DFT results

Calculations on Ga9Rh4Sc11 [Cmmm, #65] with DFT (r2SCAN) yield an average volume per atom of 18.2 Å^3/atom.

Calculations on Sr2Au3In [Fmmm] with DFT (r2SCAN) yield an interband contribution to ε2 at 3 eV of 4.1 and an interband contribution to ε2 at 5 eV of 5.7.

With DFT (r2SCAN), we obtain for HoSe2 [P4/nmm, #129] a plasma energy ħω_p of 5.51 eV, an rms electron group velocity at EF of 14.1 ×10⁵ m/s, a ρλ of 23.0 ×10⁻¹⁶ Ω m², a minimum unscreened plasma frequency of 0.26 eV, an ωp,max of 6.75 eV and a product of bulk resistivity and mean free path (ρ0λ) along the optimal axis of 15.3 ×10⁻¹⁶ Ω m².

With r²SCAN+U, we obtain for V4O7F5 [P1] a ΔHf of -2.57 eV/atom.